First-principles data

At the r2SCAN+rVV10 level, InGa₃Se₄ (P6₃mc, hexagonal) shows a G of 18 GPa and a modulus of elasticity of 46 GPa. At the r2SCAN+rVV10 level, NdH₂Cl (R3̄m, rhombohedral) shows a ΔE_f of -1.4 eV/atom. According to DFT-PBEsol, Ti5Sn4 (P63/mcm) has a ΔE_f of -0.4 eV/atom. According to DFT-r2SCAN, CdSc2O4 (Fd-3m) has a mass density of 4.86 g/cc, an E_hull (compound itself excluded from the hull) of 1 meV atom⁻¹ and an atomisation energy per atom of 6.03 eV/atom.